Cd3ZnS3Se (Ima2, no. 46), Au substituting for Zn, 1/4 substitution by optB86b-vdW -> computed maximum gap around the Fermi energy 0.611 eV, computed HOMO-LUMO energy gap ΔEHL 0.000 eV
MgZn4S5 (R3m, no. 160), I substituting for S (site 1 of 5), 20% I-doped by PBE+D3(BJ) -> computed maximum gap around the Fermi energy 1.166 eV, computed HOMO-LUMO energy gap ΔEHL 0.000 eV
gamma-HAlO2 (Cmc21, no. 36), +0.8% biaxial strain in the (010) plane by HSE06@PBE -> computed maximum gap around the Fermi energy 7.181 eV, computed HOMO-LUMO energy gap ΔEHL 7.181 eV
aluminum selenide (Cc, no. 9), neutral vacancy on the Al sublattice (site 2 of 2), cell size N_atoms = 30 by HSE06@PBE (remark: doubtful) -> computed maximum gap around the Fermi energy 1.235 eV [experimental value: undoped Al2Se3 (α, monoclinic, Cc): band gap 3.1 eV]
MgCd2Zn3O6 (C222, no. 21), neutral Mg antisite on the Zn site (site 2 of 2), cell size N_atoms = 24 by DFT-LDA -> computed maximum gap around the Fermi energy 0.702 eV, computed HOMO-LUMO energy gap ΔEHL 0.702 eV
HfPN3 (Amm2, no. 38) by HSE06 hybrid DFT -> computed maximum gap around the Fermi energy 2.000 eV, computed HOMO-LUMO energy gap ΔEHL 2.000 eV
Mg3Zn3Se5O (R3), neutral Se vacancy (site 2 of 3), 24-atom cell by HSEsol (remark: doubtful) -> computed maximum gap around the Fermi energy 2.445 eV
Sb4Se3Te3, nanosheet by PBE0@PBE -> computed maximum gap around the Fermi energy 1.141 eV, computed HOMO-LUMO energy gap ΔEHL 1.141 eV